Computed values

Q: What does r²SCAN give for the (10-10) surface of SrGa12O19 in P63/mmc (ending in Sr (out of SrGa6O2) over O, half a plane of O, Ga6O2 (out of SrGa6O2) and 2 O)?
A: The filled surface states above valence top is 1.83 eV, the empty surface states below conduction bottom is 0.32 eV and the tensile surface stress averaged over directions is 0.8 N/m.

Q: What does r2SCAN+U give for the double perovskite Ba₂MoNiO₆ (100) surface (terminated by half a layer of Ba, with O beneath)?
A: The filled surface states above valence top is 0.16 eV and the tensile surface stress averaged over directions is 2.2 N/m.

Task: estimate the r²SCAN result for the (301) surface plane of kyawthuite (BiO₄Sb) (BiO4Sb-terminated, with BiO4Sb beneath).
Answer: filled surface states above valence top 0.47 eV and tensile surface stress averaged over directions -0.3 N/m

Task: estimate the r2SCAN+U result for the (01-12) surface of rhombohedral FeF3 in R-3c (ending in half a plane of F over F and Fe).
Answer: filled surface states above valence top 1.12 eV, empty surface states below conduction bottom 0.12 eV and tensile surface stress averaged over directions 0.2 N/m

Task: estimate the r²SCAN result for the cubic Bi₄Ge₃O₁₂ (100) surface in I4̄3d, no. 220 (terminated by half a layer of Bi, with O (out of GeO₄), half a layer of O, half a layer of Ge, 2 O, half a layer of O, 2 Bi, GeO₃ (out of GeO₄), half a layer of Bi and 2 O beneath).
Answer: filled surface states above valence top 0.35 eV, empty surface states below conduction bottom 0.80 eV and tensile surface stress averaged over directions -0.1 N/m

Q: What does r²SCAN give for the orthorhombic BLa₆N₃O₆ (011) surface in Cmcm, no. 63 (terminated by ON (out of LaO₂N), with LaO (out of LaO₂N) and La beneath)?
A: The filled surface states above valence top is 0.14 eV and the tensile surface stress averaged over directions is 0.3 N/m.

Q: What does r2SCAN+rVV10 give for the monoclinic GeKNdS₄ (101̄) surface in P2₁, no. 4 (Nd-terminated, with S beneath) (remark: 4f levels left out)?
A: The filled surface states above valence top is 0.34 eV and the tensile surface stress averaged over directions is -0.2 N/m.

Task: estimate the r²SCAN result for the (21-34) surface of In3AlO6 in R-3 (ending in In2O3 over In2Al2O6).
Answer: filled surface states above valence top 0.90 eV, empty surface states below conduction bottom 0.35 eV and tensile surface stress averaged over directions 1.1 N/m

Q: What does r²SCAN give for the monoclinic B₂Ca₂O₅ (001) surface in P2₁/c, no. 14 (O-terminated, with Ca beneath)?
A: The filled surface states above valence top is 0.37 eV, the empty surface states below conduction bottom is 0.17 eV and the tensile surface stress averaged over directions is 0.9 N/m.

Q: What does r²SCAN give for the (001) surface of tetragonal YOF in P4/nmm (ending in F over Y)?
A: The filled surface states above valence top is 0.20 eV and the tensile surface stress averaged over directions is -3.4 N/m.

Q: What does r2SCAN+U give for the triclinic MgO₁₀V₄ (001) surface in P1̄, no. 2 (O-terminated, with V beneath)?
A: The filled surface states above valence top is 0.26 eV and the tensile surface stress averaged over directions is 0.6 N/m.

Q: What does r²SCAN give for the orthorhombic GaLa₃OS₅ (101) surface in Pnma, no. 62 (LaGaS₂-terminated, with S beneath)?
A: The filled surface states above valence top is 0.35 eV, the empty surface states below conduction bottom is 1.04 eV and the tensile surface stress averaged over directions is -0.1 N/m.

Q: What does r²SCAN give for the (01-15) surface of delafossite YCuO2 in R-3m (ending in half a plane of YO2 over Cu)?
A: The filled surface states above valence top is 0.53 eV, the empty surface states below conduction bottom is 0.98 eV and the tensile surface stress averaged over directions is 1.1 N/m.

Task: estimate the r2SCAN+U result for the monoclinic CrCs₂F₁₀H₄ (011) surface in P2₁/c, no. 14 (terminated by HF (out of HF₂), with F (out of HF₂) and CsH₂F beneath).
Answer: filled surface states above valence top 0.37 eV and tensile surface stress averaged over directions 0.1 N/m

Q: What does r²SCAN give for the monoclinic NaNd₂O₆Os (010) surface in P2₁/c, no. 14 (O-terminated, with O and Nd beneath) (remark: 4f levels left out)?
A: The filled surface states above valence top is 0.24 eV and the tensile surface stress averaged over directions is 0.0 N/m.

Q: What does r²SCAN give for the (001) surface of BiHP4O12 in P-1 (ending in O over O and PO)?
A: The filled surface states above valence top is 0.46 eV, the empty surface states below conduction bottom is 0.52 eV and the tensile surface stress averaged over directions is 0.3 N/m.

Task: estimate the r2SCAN+U result for the orthorhombic CrF₅Rb₂ (101) surface in Pnma, no. 62 (Rb-terminated, with 2 F beneath).
Answer: filled surface states above valence top 0.59 eV, empty surface states below conduction bottom 0.27 eV and tensile surface stress averaged over directions 0.0 N/m

Q: What does r²SCAN give for the orthorhombic In₂Mo₃O₁₂ (100) surface in Pbcn, no. 60 (O-terminated, with O and MoO beneath)?
A: The filled surface states above valence top is 0.39 eV and the tensile surface stress averaged over directions is 0.6 N/m.

Q: What does r2SCAN+rVV10 give for the tetragonal AgBaFTe (102) surface in P4/nmm, no. 129 (AgF-terminated, with Te beneath)?
A: The filled surface states above valence top is 0.32 eV and the tensile surface stress averaged over directions is 0.4 N/m.

Q: What does r²SCAN give for the orthorhombic O₉P₃Pr (110) surface in C222₁, no. 20 (PrO-terminated, with 2 O beneath) (remark: 4f levels left out)?
A: The filled surface states above valence top is 0.58 eV, the empty surface states below conduction bottom is 0.47 eV and the tensile surface stress averaged over directions is 0.4 N/m.

Q: What does r²SCAN give for the (110) surface of PrB3O6 in C2/c (ending in O over O and B) (remark: 4f levels left out)?
A: The filled surface states above valence top is 0.77 eV, the empty surface states below conduction bottom is 0.14 eV and the tensile surface stress averaged over directions is 1.3 N/m.

Q: What does r²SCAN give for the (10-11) surface of Ba2SrO3 in P-3m1 (ending in half a plane of O over Ba, O and Sr)?
A: The filled surface states above valence top is 0.15 eV, the empty surface states below conduction bottom is 0.11 eV and the tensile surface stress averaged over directions is 0.7 N/m.

Task: estimate the r²SCAN result for the (101) surface of Gd2Mo3O12 in P-421m (ending in O over O and O).
Answer: filled surface states above valence top 0.36 eV and tensile surface stress averaged over directions 0.7 N/m

Task: estimate the r²SCAN result for the (100) surface of Rb7Au5O2 in Immm (ending in Rb7Au5O2 over Rb7Au5O2).
Answer: filled surface states above valence top 0.17 eV and tensile surface stress averaged over directions 0.2 N/m

Q: What does r²SCAN give for the (105) surface of Ba2Cu2CoO2S2 in I4/mmm (ending in half a plane of O over Cu)?
A: The filled surface states above valence top is 0.30 eV, the empty surface states below conduction bottom is 0.10 eV and the tensile surface stress averaged over directions is 0.3 N/m.

Q: What does r2SCAN+rVV10 give for the monoclinic Ba₂Cl₇Gd (001) surface in P2₁/c, no. 14 (Cl-terminated, with Ba, Cl and Cl beneath)?
A: The filled surface states above valence top is 0.34 eV and the tensile surface stress averaged over directions is 0.5 N/m.

Task: estimate the r²SCAN result for the Ge₂InNaO₆ pyroxene (110) surface (O-terminated, with InO beneath).
Answer: filled surface states above valence top 0.12 eV and tensile surface stress averaged over directions 1.5 N/m

Task: estimate the r2SCAN+rVV10 result for the monoclinic Al₂Ba₂S₅ (100) surface in C2/c, no. 15 (S-terminated, with S and Ba beneath).
Answer: filled surface states above valence top 0.62 eV and tensile surface stress averaged over directions -0.1 N/m

Q: What does r2SCAN+U give for the rhombohedral C₂MgMnO₆ (101̄1) surface in R3̄, no. 148 (terminated by half a layer of MgO₂, with CO beneath)?
A: The filled surface states above valence top is 0.42 eV and the tensile surface stress averaged over directions is 0.0 N/m.

Task: estimate the r2SCAN+U result for the triclinic CaO₃V (010) surface in P1̄, no. 2 (O-terminated, with VO beneath).
Answer: filled surface states above valence top 0.32 eV and tensile surface stress averaged over directions -1.0 N/m

Task: estimate the r2SCAN+rVV10 result for the (100) surface of Ba2AlS4 in P-1 (ending in S over AlS).
Answer: filled surface states above valence top 0.21 eV and tensile surface stress averaged over directions 0.5 N/m

Task: estimate the r²SCAN result for the (001) surface of Ca3Si2O7 in P21/c (ending in O over Ca and SiO2).
Answer: filled surface states above valence top 0.62 eV, empty surface states below conduction bottom 0.22 eV and tensile surface stress averaged over directions 1.3 N/m